First-principles data

When the aqueous cleavage of the B-O bond of BF2-OSi(OH)3 (a cluster model of borosilicate glass) by water (helped by H3PO4) (3 further explicit waters, etchant at 1 mol/L, associative path) is calculated with ωB97M-V/SMD//B3LYP-D4 (remark: this method missed its lab check; the change with temperature is unreliable), the overall free-energy barrier ΔG‡ (80 °C, largest climb from the reactants or any earlier minimum, even an off-pathway one) is 37.8 kJ/mol, the base-10 logarithm of the per-bond Eyring rate in s⁻¹ at 80 °C and an etchant concentration of 1 mol L⁻¹ is 7.3, the overall free-energy barrier ΔG‡ (160 °C, largest climb from the reactants or any earlier minimum, even an off-pathway one) is 43.7 kJ/mol and the base-10 logarithm of the per-bond Eyring rate in s⁻¹ at 160 °C and an etchant concentration of 1 mol L⁻¹ is 7.7.
When OH⁻-induced rupture of the Si–F bond of Si(OH)F$_2$-F in aqueous media (with 3 extra explicit water molecules and 1 M etchant, via an associative route) is calculated with ωB97M-V/SMD//B3LYP-D4 (remark: this method missed its lab check; the change with temperature is unreliable), the activation free energy at 80 °C (largest rise from the reactants or any earlier minimum) is 52.1 kJ/mol and the base-10 logarithm of the per-bond Eyring rate in s⁻¹ at 80 °C and an etchant concentration of 1 mol L⁻¹ is 5.2.